First-principles data

crystal  case  functional  remark  result
free-standing (-111) slab of monoclinic (P21/c) ZrO2 with 5 cation layers  double-sided H2O adsorption, 1 per side per 44 Å² cell  LDA on r²SCAN+rVV10 geometries  not checked against measurements  energy above the monoclinic bulk (space group P21/c), with H2O referenced to the free molecule at 0 K 187.3 meV per cation
free-standing (010) slab of polar orthorhombic (Pca21) Hf0.5Zr0.5O2 with 8 cation layers  c as the polar axis, Hf layers alternating with Zr layers, each surface carrying 2 adsorbed H2O per 27 Å²  PBEsol on r²SCAN+rVV10 geometries  not checked against measurements  energy above the monoclinic bulk (space group P21/c), with H2O referenced to the free molecule at 0 K 25.3 meV per cation; energy of the parent bulk crystal relative to the bulk monoclinic (P21/c) phase 55.2 meV per cation
free-standing (001) slab of monoclinic (P21/c) HfO2 with 6 cation layers  double-sided H2O adsorption, 4 per side per 26 Å² cell  r²SCAN on r²SCAN+rVV10 geometries  not checked against measurements  energy above the monoclinic bulk (space group P21/c), with H2O referenced to the free molecule at 0 K -259.5 meV per cation